DFT results

Hf3Ni7 (space group P-1), r2SCAN structure, axes a < b < c by HSE06 + Boltzmann transport with a constant relaxation time (remark: the same calculation in r2SCAN missed its lab check on Hall coefficients for a constant mean free path) -> ordinary weak-field Hall coefficient at 295 K (negative if electron-like) (averaged over directions) 4.63 ×10⁻¹⁰ m³/C
single Sb atom adsorbed on a suspended h-BN monolayer by hybrid DFT (HSE06) (remark: lacks dispersion, which matters here; not checked against measurements) -> binding energy of the free neutral atom to the sheet (positive if bound) 0.01 eV
amorphous SiO2 with 4.1 OH per nm², etch step (*O)3SiF + H2(g) → (*O)2SiHF + *OH (H2 breaking the Si-O back bond), at the Si that starts bonded to F at 1.58, O at 1.60, O at 1.61 and O at 1.63 Å, whose 1.63 Å bond breaks, 1.45 nm² cell by r2SCAN+rVV10 (remark: one patch of a glass that a learned potential made; one site of one small amorphous model; the reference surface relaxed to a lower form; the surface is metastable, as it has a lower form) -> highest occupied level of the slab (before the step, relative to vacuum) -8.30 eV, lowest unoccupied level of the slab (before the step, relative to vacuum) -2.08 eV, change in the cell's outward dipole (at the transition state, from the surface before the step) 0.00 e Å
CH3NH* → CH3N* + H* on Mo(111) by RPBE//rev-vdW-DF2 -> activation barrier from the adsorbed reactant 1.07 eV
CH3CCH3 adsorbed on Al-terminated γ-TiAl(110) by r2SCAN+rVV10//rev-vdW-DF2 (remark: the same calculation in rev-vdW-DF2 missed its lab check; the slab's lower magnetic state isn't used) -> formation energy (against CH4(g) and H2(g)) 2.89 eV
Nb(110) with 0.8 F per nm² on its terrace, etch step *NbO + *F → NbOF(g) (the Nb is an adatom, and takes F from the terrace), 1.23 nm² cell by rev-vdW-DF2//r2SCAN+rVV10 (remark: not checked against measurements; its electronic state is in doubt) -> reaction energy (to the adsorbed products, before desorption) 0.15 eV, reaction energy (to the adsorbed product in its lowest form found) -0.28 eV
near-interfacial V_O in an amorphous Al2O3/In3GaZn2O8 bilayer, both layers amorphous, distance to interface 2 = 1.4 Å, in a-In3GaZn2O8, neighbors 1 × Ga, 2 × In, 1 × Zn, EF − E_VBM(a-In3GaZn2O8) = 0, μ from the O2 molecule by DFT (r2SCAN) (remark: one site in one model; not converged with the cell's size; not checked against measurements) -> formation energy (charge +1) 2.99 eV, formation energy (charge 0) 4.04 eV
bare TiN(100) slab, inhibitor layer of butanethiol (bound by BuSH → C4H9S* + ½ H2), supercell area of 1.78 nm² by rev-vdW-DF2//r2SCAN+rVV10 (remark: r2SCAN+rVV10 missed its lab check on layers' densities and losses; its electronic state is in doubt) -> reaction energy per added molecule (from 3.9 to 4.5 per nm²) -1.40 eV, reaction energy per added molecule (from 4.5 to 5 per nm²) -1.25 eV, reaction energy per added molecule (from 5 to 5.6 per nm²) -0.77 eV, reaction energy per added molecule (from 5.6 to 6.2 per nm²) -0.04 eV